Calculated properties

* DyErCu2O2Se2 (P4mm): r²SCAN electron mass (in the ab plane) 0.23 m_e, electron mass (along c) 0.39 m_e
* Sm2(CN2)3 (C2/m): r²SCAN electron mass (normal to the ab plane) 0.32 m_e, electron mass (along b) 2.7 m_e, electron mass (along a) 4.8 m_e
* Cs4SrH6 (R-3c): r2SCAN+rVV10 electron mass (in the ab plane) 2.8 m_e, electron mass (along c) 0.65 m_e
* C3H3CsN2O3S (P21/c): r2SCAN+rVV10 electron mass (along b) 2.3 m_e, electron mass (along c) 2.4 m_e
* Na2GeSe3 (P21/c): r2SCAN+rVV10 electron mass (at 2° from the normal to the bc plane) 0.36 m_e, electron mass (along b) 0.48 m_e, electron mass (at 2° from c) 0.61 m_e
* Sr2CaBi2 (P-3m1): r2SCAN+rVV10 electron mass (in the ab plane) 0.14 m_e, electron mass (along c) 0.13 m_e
* K2Zr(NH2)6 (R-3c): r²SCAN electron mass (in the ab plane) 1.0 m_e, electron mass (along c) 3.0 m_e
* Cd(NO3)(OH) (P2_1/c): r²SCAN electron mass (at 4° from the normal to the bc plane) 0.81 m_e, electron mass (at 4° from c) 3.1 m_e, electron mass (along b) 3.5 m_e
* NaNpS2 (I4_1/amd): r²SCAN electron mass (in the ab plane) 0.25 m_e, electron mass (along c) 1.7 m_e
* Rb4U3O8(AsO4)2 (P2_1/m): r²SCAN electron mass (along c) 29 m_e
* Rb2LiTiSb2 (Ibam): r2SCAN+rVV10 electron mass (along c) 0.49 m_e, electron mass (along b) 32 m_e
* NaLaCu2F8 (I422): r²SCAN electron mass (in the ab plane) 49 m_e
* NiGa2Se4 (P1): r²SCAN electron mass (at 18° from the normal to the ac plane) 5.8 m_e, electron mass (at 11° from [111]) 7.2 m_e, electron mass (at 24° from the normal to the bc plane) 14 m_e
* Na2SrUTe4 (I-4m2): r2SCAN+rVV10 electron mass (in the ab plane) 3.7 m_e, electron mass (along c) 11 m_e
* Rb4AuH3 (Pmmm): r2SCAN+rVV10 electron mass (along a) 0.23 m_e, electron mass (along b) 0.65 m_e, electron mass (along c) 0.86 m_e
* Sc(NO3)3 (P2_1/c): r2SCAN+rVV10 electron mass (along b) 2.2 m_e, electron mass (along c) 4.0 m_e
* ScSbSe3 (R3m): r2SCAN+rVV10 electron mass (in the ab plane) 0.88 m_e, electron mass (along c) 0.89 m_e
* CrBr2F2 (Cmmm): r2SCAN+U+rVV10 electron mass (along c) 0.035 m_e, electron mass (along b) 11 m_e, electron mass (along a) 22 m_e
* C14H12O8Zn2 (I4_1/a): r2SCAN+rVV10 electron mass (in the ab plane) 4.8 m_e, electron mass (along c) 5.2 m_e
* P2Se7 (P-1): r2SCAN+rVV10 electron mass (at 10° from the normal to the bc plane) 1.2 m_e, electron mass (at 5° from b) 2.4 m_e, electron mass (at 13° from the normal to the ab plane) 7.7 m_e
* C9H5BrO2 (P2_1): r2SCAN+rVV10 electron mass (along b) 1.4 m_e, electron mass (along a) 7.3 m_e
* CoMnGaO4 (P4_122): r2SCAN+U electron mass (in the ab plane) 0.94 m_e, electron mass (along c) 5.1 m_e
* Na3Ba3Bi2As (P-62m): r2SCAN+rVV10 electron mass (in the ab plane) 0.17 m_e, electron mass (along c) 0.22 m_e
* PuHBr2 (P63/mmc): r2SCAN+rVV10 electron mass (in the ab plane) 21 m_e